Within our DFT code and PySCF (periodic CASCI), Cr³⁺ in Cs2NaInBr6 is found to have a ²E energy above the ground state of 1.643 eV, a ⁴T_2 absorption energy of 1.220 eV and an optical emission energy of 0.900 eV.

Within our DFT code and PySCF (periodic CASCI), Cs2SiF6:Mn⁴⁺ at 2 GPa is found to have a ²E energy above the ground state of 1.793 eV, a Stokes shift ΔE_S(⁴T_2) of 0.422 eV and an optical emission energy of 1.793 eV.

Within embedded-cluster CASCI(3,5) on r2SCAN orbitals, Cr³⁺ in Rb2NaScF6 is found to have a ²E energy above the ground state of 1.970 eV, a ⁴T_2 absorption energy of 1.696 eV and an optical emission energy of 1.343 eV.

Within embedded-cluster CASCI(3,5) on r2SCAN orbitals, Cr³⁺ in Cs2NaInCl6 is found to have a ²E energy above the ground state of 1.727 eV, a ⁴T_2 absorption energy of 1.355 eV and an optical emission energy of 1.020 eV.

Within embedded-cluster CASCI(3,5) on r2SCAN orbitals, Cr³⁺ in Cs2NaInF6 is found to have a ²E energy above the ground state of 1.960 eV, a ⁴T_2 absorption energy of 1.693 eV and an optical emission energy of 1.319 eV.

Cr³⁺-doped Cs2KScF6 at 1 GPa was studied in VASP and PySCF (embedded CASSCF), where its ²E energy above the ground state equals 2.445 eV, its Stokes shift ΔE_S(⁴T_2) equals 0.320 eV and its optical emission energy equals 1.440 eV.

Within embedded-cluster CASCI(3,5) on r2SCAN orbitals, Cr³⁺-doped Rb2LiGaF6 at 5 GPa is found to have a ²E energy above the ground state of 1.954 eV, a ⁴T_2 absorption energy of 1.794 eV, a Stokes shift ΔE_S(⁴T_2) of 0.348 eV and an optical emission energy of 1.446 eV.

Within our DFT code and PySCF (periodic CASCI), Rb2LiInF6:Cr³⁺ is found to have a ²E energy above the ground state of 1.943 eV, a ⁴T_2 absorption energy of 1.813 eV and an optical emission energy of 1.340 eV.